Computed values

H interstitial near the amorphous La2O3/amorphous HfO2 interface, 1.2 Å inside a-La2O3 from interface 1, coordinated by 1 O (q = +1) or 3 La (q = -1); HISS (remark: one site in one model; a metastable level in HSE06; includes a wider rearrangement of the stack; the H stays a proton, with its electrons on the stack's own atoms; not converged with the cell's size; the same calculation in HSE06 missed its lab check); transition level above valence band of amorphous La2O3 (+1/0) 4.73 eV; transition level above valence band of amorphous La2O3 (0/-1) 2.37 eV
O vacancy with 2 added H atoms near the amorphous La2O3/amorphous SiO2 interface, a-La2O3 side of interface 1, d = 0.5 Å; DFT (r2SCAN) (remark: one site in one model; the passivant doesn't stay bonded at the defect; includes a wider rearrangement of the stack; an unsure charge correction; the same calculation in HSE06 missed its lab check); transition level above valence band of amorphous La2O3 (+4/+2) 1.75 eV